First-principles data

## SrCd2P2 (0001) surface (space group P-3m1, no. 164), 14.6 Å thin film
GGA-PBE results
electron affinity (EA): 3.5 eV

## ZrO2 (space group P42/nmc), (100) surface, 3.6 Å film
GGA-PBE results
electron affinity (EA): 2.8 eV
expt.: ZrO2 (phase not stated): electron affinity 2.4 eV

## CaHCl (11-20) surface (space group P6_3/mmc, no. 194), 3.8 Å thin film
PW91 results
electron affinity (EA): 2.4 eV

## Sn3S2Se4 (space group Cm), sheet, 1 layer
r2SCAN+D3(BJ) results
remark: doubtful
electron affinity (EA): 5.1 eV

## CdGeN2, (11-20) thin film, thickness t ≈ 8 Å (ordered-cell indices), Zn substitution at the outermost Cd sites
HSEsol results
remark: doubtful: the step to a band edge, which was taken from another method's bands, may not hold here
electron affinity (EA): 5.2 eV

## alpha-Bi2Se3, two-dimensional structure, 2 ML
RPBE results
electron affinity (EA): 4.9 eV

## Sr2MgH6, (10-10) thin film, thickness t ≈ 9 Å (ordered-cell indices), I substitution at the outermost H sites
GGA-PBEsol results
electron affinity (EA): 3.2 eV

## ilmenite-type LiNbO3 (10-11) surface, 13.0 Å thin film
rev-vdW-DF2 results
electron affinity (EA): 4.1 eV
expt.: LiNbO3 (R3c): electron affinity 1.5 eV

## Pb2O3 (0 1 0) surface (space group P2_1/c, no. 14), 5.8 Å thin film
r²SCAN results
electron affinity (EA): 4.4 eV

## ordered GaSe0.75S0.25, two-dimensional structure
WC results
remark: doubtful
electron affinity (EA): 4.0 eV

## ordered AlP0.5As0.5 (11-20) surface (space group R3m, no. 160), 6.0 Å thin film
GGA-PBE results
electron affinity (EA): 5.1 eV

## orthorhombic Sb2Se3 (space group Pnma), sheet, 2 layers
rev-vdW-DF2 results
electron affinity (EA): 4.5 eV
expt.: Sb2Se3 (Pnma): electron affinity 4.15 eV

## GeSi2N4 (0 1 0) surface (space group P2_1/m, no. 11), 5.9 Å thin film
LDA results
electron affinity (EA): 4.7 eV

## NaBiS2 (11-20) surface (space group R-3m, no. 166), 6.0 Å thin film
WC results
electron affinity (EA): 4.0 eV

## ordered Ga0.5Al0.5N (11-20) surface (space group P3m1, no. 156), 6.3 Å thin film
HSE06@PBE results
electron affinity (EA): 3.2 eV

## BiYO2Te (1 0 0) surface (space group I4mm, no. 107), 7.8 Å thin film
LDA results
electron affinity (EA): 2.9 eV

## rocksalt MgS (0 0 1) surface, 7.8 Å thin film
SCAN results
electron affinity (EA): 2.4 eV

## Ga6Te3Se2S, two-dimensional structure
PBE+D4 results
remark: doubtful
electron affinity (EA): 4.1 eV

## Si3As3N (space group P63/m), (0001) surface, 7.7 Å film
HSE06@PBE results
electron affinity (EA): 4.0 eV

## ordered Mg0.5Zn0.5O (11-20) surface (space group R3m, no. 160), 6.5 Å thin film
GGA-PBEsol results
electron affinity (EA): 3.6 eV

## orthorhombic perovskite BaZrS3 (0 0 1) surface, 3.5 Å thin film
GGA-PBE results
electron affinity (EA): 3.9 eV

## Al3NPAs (11-20) surface (space group P3m1, no. 156), 3.7 Å thin film
GGA-PBEsol results
electron affinity (EA): 3.9 eV

## ordered InSe0.5S0.5 (space group P-3m1, no. 164), two-dimensional structure, 1 layer thick
vdW-DF-cx results
remark: doubtful
electron affinity (EA): 4.7 eV

## ordered AlP0.4As0.6 (1 0 0) surface (space group I-4m2, no. 119), 7.9 Å thin film
GGA-PBEsol results
electron affinity (EA): 4.4 eV